Computed values

Compound  Space group  Functional  Formation energy [eV per atom]  experimental value
Li2ZrF6  P42/mnm  DFT-r2SCAN  -3.67  -
Y₃GaBr₃  No. 221  r²SCAN+rVV10  -1.48  -
KNa₂BO₃  No. 59  DFT-r2SCAN  -2.15  -
LiMg2Zn3  P63/mmc  DFT-r2SCAN  -0.17  -
β-LiGaO₂  -  DFT-r2SCAN  -2.22  -
TiPt₈  No. 139  DFT-r2SCAN  -0.49  -
LaPd₃Si₂  No. 191  DFT-r2SCAN  -0.76  -
WIrPt  No. 62  DFT-r2SCAN  -0.30  -
Ca₂MnZnSb₂F₂  No. 115  DFT-r2SCAN  -1.95  -
MgGeO₃  No. 51  DFT-r2SCAN  -2.27  MgGeO3 (phase not stated): formation enthalpy -1208.3 kJ/mol (298 K)
Nd₆Ti₈O₂₅  No. 2  DFT-r2SCAN  -3.51  -
CsCl-type TlBr  Pm-3m  DFT-r2SCAN  -0.97  formation enthalpy -173.2 kJ/mol, or -0.8975 eV/atom (298.15 K)